zinc-blende GaAs in F-43m, Ir on Ga's site, charge 0, spin 1, about Cs symmetry / DD-PBE0 on HSE06 geometries (remark: the ground state is unsure) / total net spin on arsenic atoms 0.78 electrons / total net spin on gallium atoms 0.39 electrons / total net spin on iridium atoms 0.83 electrons
amorphous Ga-Zn-O with Ga:Zn = 5:1, O atom (bonded to 2 Ga and 1 Zn; 3.33 Å from the defect) at an O vacancy (charge +2; the missing O was bonded to 3 Ga and 1 Zn; nearest metals Zn at 2.3 Å, Ga at 2.4 Å, Ga at 2.5 Å, Ga at 2.6 Å and Ga at 3.2 Å) / DFT-r2SCAN (remark: such values missed their lab check; a learned potential made the glass; includes a lasting rearrangement of the glass) / oxygen-17 quadrupolar coupling C_Q 5.44 MHz / quadrupolar asymmetry parameter ηQ 0.51
C in Fd-3m, Be on C's site next to N on C's site, in its lowest form at each charge / DD-r2SCAN / relaxation volume ΔV_rel of the -1 charge state, Fermi energy at the valence band edge 3.0 Å3 / trace of the relaxation volume tensor for q = -1, EF at the CBM 2.1 Å3 / dΔE_f/dε for (001) in-plane biaxial strain (positive in tension), q = -1, εF = 0 at the VBM -158 meV/% / dE_f/dε for uniaxial stress ∥ [110] (ε > 0 in tension, q = -1, EF = E_VBM, min. over orientations) -83 meV/% / maximum strain derivative of the defect formation energy over orientations, uniaxial tension along [110], charge state -1, Fermi level at the VBM -73 meV/%
CH₂CCH* + O* → CHCCH* + OH* on Rh(100) / rev-vdW-DF2 (remark: not checked against measurements) / energy of reaction with all species adsorbed separately 0.18 eV
CH₃OH* dissociation into CH₃* and OH* on I-precovered Mo(110) (6.2 I/nm²), 1.12 nm² cell / harmonic transition-state theory on r2SCAN+rVV10//rev-vdW-DF2 (remark: the same calculation in rev-vdW-DF2 missed its lab check on clean surfaces' barriers; only an estimate, as no saddle converged) / 200 °C forward rate constant, log10(k/s⁻¹) 3.7 / 300 °C forward rate constant, log10(k/s⁻¹) 5.5 / 400 °C forward rate constant, log10(k/s⁻¹) 6.8 / log10 of the reverse rate constant in s⁻¹ at 300 °C, per site at unit coverages -6.8 / log10 of the unblocked reaction probability per gas-surface encounter at 300 °C (no blocking by the layer) -6.4
amorphous In-Zn-O with In:Zn = 1:2, Zn atom (bonded to 4 O; 3.41 Å from the defect) at interstitial H (charge -1; as H on metal; nearest metals Zn at 1.9 Å, In at 1.9 Å, Zn at 1.9 Å, Zn at 3.2 Å and Zn at 3.2 Å) / DFT-r2SCAN (remark: not checked against measurements; a learned potential made the glass; usually not the lowest form at this charge; includes a lasting rearrangement of the glass; without the cell's charged background, about 0.2 eV higher per unit of positive charge; with the core hole its sign may differ) / Zn 1s XPS binding energy shift (initial-state approximation) referenced to the mean of all Zn sites in the defect-free film -0.29 eV / change in the atom's initial-state Zn 1s binding energy on introducing the defect -0.17 eV
reaction Cu(cyclo[CCH2CH2CHCHCH2CH2CH])* → Cu* + cyclo[CCH2CH2CHCHCH2CH2CH]* on Al/Cu-terminated θ-CuAl2(101) / harmonic transition-state theory on rev-vdW-DF2 (remark: this method missed its lab check on barriers; the saddle has no imaginary mode on a rigid slab; the saddle is mainly another motion than the bond's breaking) / 200 °C forward rate constant, log10(k/s⁻¹) 9.3 / 300 °C forward rate constant, log10(k/s⁻¹) 9.7 / 400 °C forward rate constant, log10(k/s⁻¹) 10.1 / log10 of the reverse rate constant in s⁻¹ at 300 °C, per site at unit coverages 8.5
monoclinic Ga₂O₃, substitutional Mo on the Ga site, on the Ga site with 6 O neighbours at a mean 2.00 Å, net spin 1 μB at charge +2 and 2 μB at charge +1 / DFT-r2SCAN (remark: such values missed their lab check) / emission FWHM at 0 K for electron capture in charge state +2 0.52 eV
cation-codoped polar orthorhombic ZrO₂ containing La (3.12% of cation sites) and V (3.12% of cation sites), stress-free, one quasi-random Zr30LaVO64 cell / DFT-r2SCAN (remark: not checked against measurements) / mean optical dielectric constant 5.09
breaking of the Si-O bond of Si(OH)₃-OH by acid hydrolysis with H₃O⁺ as the aqueous etchant, no further explicit waters, etchant at 1 mol/L, associative path / LC-ωPBE-D3(BJ)/SMD//B3LYP-D4 (remark: this method missed its lab check; with so few waters the barrier may be far off) / Gibbs free energy of activation ΔG‡ at 25 °C for the greatest climb from the reactants or any previously reached minimum 49.8 kJ/mol / decadic logarithm of the Eyring–Polanyi rate per bond in s⁻¹ at 25 °C with etchant at 1 mol dm⁻³ 4.1
ordered Hf₀.₅Zr₀.₅O₂ in Pc, defect pair of substitutional W on the Hf site and the O self-interstitial, polar orthorhombic phase, Hf and Zr in alternate (001) planes, charge +1, spin 1/2, about C1 symmetry, nucleus: W with 7 O at 1.91 to 2.10 Å, part of the defect, 1.95 Å from the atom with the most spin / DD-PBE0 on HSE06 geometries (remark: transition-metal guests' couplings missed their lab check; this charge is never the stable one; the isotropic part lacks core polarization) / ¹⁸³W anisotropic HFCC (A∥ − A_iso)/2 1.04 MHz
the reaction SiIOCH(CH3)2* → CH3CH(CH3)O* + SiI* on Si/Ti-terminated C54-TiSi2(131) (axes a < b < c) / harmonic transition-state theory on RPBE//rev-vdW-DF2 / 200 °C forward rate constant, log10(k/s⁻¹) 9.5 / 300 °C forward rate constant, log10(k/s⁻¹) 10.1 / 400 °C forward rate constant, log10(k/s⁻¹) 10.5 / log10 of the reverse rate constant in s⁻¹ at 300 °C, per site at unit coverages 5.2
Si(100)-(2×1) passivated with one Cl per dimer atom (two per dimer), etch step (*Si)2(*SiCl)CCl + Cl(g) → (*Si)(*SiCl)CCl2 + *Si• (Cl• breaking the C-Si back bond, from the C side; C in place of the reacting Si atom), 1.18 nm² cell / rev-vdW-DF2//r2SCAN+rVV10 (remark: not checked against measurements; without the halogen atom's spin-orbit coupling) / adsorption energy of the unreacted molecule (negative = exothermic) -0.48 eV
BiSbTe₃ in P2/m, interstitial Ta, an ordered alloy / r2SCAN+rVV10 (remark: the spin is unsure; a lower state may be missing; this charge state isn't settled) / Ta local moment for q = +2 (PAW sphere) 0.51 μ_B / Ta local moment for q = +1 (PAW sphere) 0.86 μ_B
vacuum-separated ZrO₂ (101) slab containing 6 cation planes and constructed from the tetragonal structure (space group P42/nmc), indexed on a 3.6 × 3.6 × 5.2 Å cell, bare, doped with 1 Sn for Zr per 45 Å² cell, dopants in the outermost cation layer / PBEsol on r2SCAN+rVV10 geometries (remark: the same calculation in r2SCAN+rVV10 missed its lab check) / segregation energy from the film's middle (negative if favorable) -0.146 eV per Sn
pristine (001) facet of m-HfO₂, surface Hf atom (bonded to 6 O, and to Cl of the adsorbate; 1.1 Å below the adsorbate-free surface's top heavy atom) beside intact adsorbed TiCl4, coverage 0.95 per nm² / r2SCAN ΔSCF on r2SCAN+rVV10 geometries (remark: its lab check passed, but had no case like this; the surface is metastable, as it has a lower form; its calibration, in a metal, may not carry over; at best metastable, as a reacted form is lower; less sure for a transition metal in a compound) / binding energy Eb of the hafnium 4f7/2 level with respect to the vacuum level of the surface without adsorbates (calibrated to one measured line) 22.55 eV
interstitial O in amorphous In-Ga-Zn oxide (In:Ga:Zn = 1:3:2), at a site where it rests at charge 0 as a peroxide ion, with O bonded to Ga at 1.94 Å, Ga at 2.12 Å, and O bonded to Zn at 2.02 Å, Ga at 2.16 Å, Zn at 2.19 Å / DD-PBE0 (remark: a learned potential made the glass; not checked against measurements, and a related check on crystals missed; a single hole may be bound too weakly; one site in one model; a lower form of another sort isn't counted) / effective electron–electron correlation energy U -0.60 eV
gaseous GaMe2Cl, name: chlorodimethylgallium / binary-encounter-Bethe (BEB) theory on G0W0 levels//ωB97X-D3(BJ) (remark: not checked against measurements) / energy of the electron-impact ionisation cross-section maximum 72 eV
elementary step SiH₂I₂* → SiHI₂* + H* on the Si termination of Mo₃Si(110) at 8.9 nm⁻² Cl precoverage, 1.35 nm² cell / r2SCAN+rVV10//rev-vdW-DF2 (remark: not checked against measurements; it may split as it lands; the surface itself rearranges) / energy of reaction with all species adsorbed separately 0.75 eV
α-cristobalite SiO₂(101) slab bearing 4.9 single silanols (≡Si-OH) per square nanometer of surface, band of the Si-O stretch of OH bonded to Si (mixed with the bend of OH bonded to Si; motion of the slab's own bonds; the lower in wavenumber of 2 such; 2 modes per cell) at the reacting site before the step O-SiMe3* + SiH2(NEt2)2 → O-SiH2(NEt2)* + SiMe3(NEt2) (earlier: SiMe3(NMe2) binds at O-H and loses NMe2 as HNMe2), 1.6 nm² cell / r2SCAN+rVV10 (remark: not checked against measurements) / out-of-plane IR intensity per cell 200 km/mol
N_O near the a-HfO₂/a-In₃GaZn₂O₈ interface, 2.6 Å into the amorphous In3GaZn2O8 from interface 1, at a site bonded to 3 In + 1 Zn / DFT-HSE06 (remark: one site in one model; a metastable level; the glass itself may hold the carrier; includes a wider rearrangement of the stack; this method missed its lab check; includes rebonding) / vertical defect level above the valence band edge of amorphous In₃GaZn₂O₈, charge state 0 to +1 -0.30 eV / Franck-Condon relaxation energy in charge state +1 after the vertical transition from 0 2.14 eV / configuration coordinate displacement ΔQ for the +1/0 transition 16.6 amu^½ Å
amorphous In-Ga-Zn oxide (In:Ga:Zn = 1:2:1), Zn atom (neighbours O at 1.83, 1.86 and 1.90 Å; nearest metal Ga at 3.10 Å; 2.39 Å from the defect) at an O vacancy (charge +2; the missing O was bonded to 1 In, 1 Ga and 1 Zn; nearest metals Zn at 2.4 Å, Ga at 2.8 Å, In at 2.9 Å, Ga at 3.1 Å and Ga at 3.2 Å) / r2SCAN ΔSCF (remark: not checked against measurements; a learned potential made the glass; without the cell's charged background, about 0.2 eV higher per unit of positive charge) / core-electron binding energy shift ΔCEBE of Zn 2p from the Zn mean in the defect-free film 0.86 eV
rutile GeO₂ in P4₂/mnm, substitutional Ni on the Ge site, charge -2, spin 1, about D2h symmetry, nucleus: Ge with 6 O at 1.81 to 1.93 Å, 2.84 Å from the atom with the most spin, mean of 2 alike / DD-PBE0 on HSE06 geometries (remark: the isotropic part lacks core polarization) / a_iso(⁷³Ge) 2.30 MHz / anisotropic ⁷³Ge hyperfine coupling constant b (A∥ = a + 2b) -0.08 MHz
NH₃ on the dmpd-covered Ru(101̄5) surface (1.2 dmpd nm⁻²), 1.69 nm² cell, dmpd: 2,4-dimethylpentadienyl / optB88-vdW//rev-vdW-DF2 (remark: the same calculation in rev-vdW-DF2 missed its lab check on clean surfaces) / energy of adsorption (negative = exothermic) -1.21 eV
clean GaAs (110), reaction PH3(g) → PH2* + H* (dissociative adsorption; PH2 goes to the Ga atom and H to the P atom) at two bonded surface atoms (bare Ga and bare P), 1.35 nm² cell / HSE06-D3(BJ)//r2SCAN+rVV10 (remark: r2SCAN+rVV10 missed its lab check on barriers) / forward reaction barrier from the adsorbed state 1.26 eV / TS energy vs. separated reactants 0.28 eV / activation energy of the reverse reaction 1.34 eV
a-InGaZnO (In:Ga:Zn = 2:1:3), In atom (bonded to 5 O at 2.06 to 2.37 Å), defect-free, quenched sample 3 / DFT-r2SCAN (remark: such values missed their lab check, which had only other elements; a learned potential made the glass) / C_Q (e²qQ/h) of ¹¹⁵In 195 MHz / quadrupolar asymmetry parameter ηQ 0.40
NTa in P6̄2m, Arᵢ diffusion, on the way Ar takes a site of N and pushes that atom out, in the fastest direction, along [001], under 1 bar of Ar, as if the solution stayed dilute and no compound formed / RPBE + harmonic transition-state theory on rescaled r2SCAN geometries and vibrations (remark: not checked against measurements; the small cell strains the interstitial, raising its energy; the small cell strains the saddle, raising its energy; one saddle of the network is mostly a move of host atoms, with an assumed prefactor; a lower path may have been missed) / log₁₀ of the permeability Φ (atoms m⁻¹ s⁻¹) at 100 °C -203.4 / log₁₀ of the permeability Φ (atoms m⁻¹ s⁻¹) at 400 °C -105.8 / log₁₀ of the permeability Φ (atoms m⁻¹ s⁻¹) at 800 °C -60.5
Ti substituting for Ru at the Σ5 (210)[001] symmetric tilt grain boundary in CsCl-type RuAl, one solute atom per 1.19 nm² / DFT-PBEsol (remark: not checked against measurements) / effect of solute on work of separation, per solute atom, Rice-Wang (positive = cohesion-enhancing, negative = embrittling), ground-state solute site on either fracture surface -0.46 eV
W thermal ALD on W(110) with WF₆ as the precursor and CH₃CH₂OH as the co-reactant, doses: 10 Pa for 2 s then 100 Pa for 10 s, with 5 s purges / a mean-field microkinetic model on optB88-vdW//rev-vdW-DF2 (worse than guessing on published processes) (remark: this model missed its lab check; no growth of W, with solid WC favoured; that may be false, as this functional puts deposition too far uphill) / net GPC (W, 100 °C) 0.00 atoms/nm² / net GPC (W, 200 °C) 0.00 atoms/nm²
AlSc in Pm3̄m, suspended 0.77 nm diameter [111]-oriented nanowire, 14 atoms per repeat, as Al7Sc7 / DFT-r2SCAN (remark: partly reconstructed from the ideal cut; magnetic here, unlike the bulk, perhaps spuriously) / Fermi-level DOS per atom 0.244 states/(eV atom)
adsorbate-free GaP(110), etch step CF3I(g) → CF2 (on 1 Ga) + F (on 1 Ga) + I (on 1 P) (CF3I breaking its C-I bond), 1.25 nm² cell / ωB97M-V//r2SCAN+rVV10 (remark: not checked against measurements) / adsorption energy of the unreacted molecule (negative = exothermic) -0.57 eV / reaction energy from the separated reactants to the product -0.41 eV
monoclinic (P21/c) Hf0.5Zr0.5O2 with Sc on 6.25% of the cation sites and Cl on 3.12% of the anion sites, stress-free, one quasi-random Hf15Zr15Sc2O62Cl2 cell / r2SCAN+rVV10 (remark: not checked against measurements) / bulk modulus K (VRH) 176 GPa / Hill-averaged shear modulus 98 GPa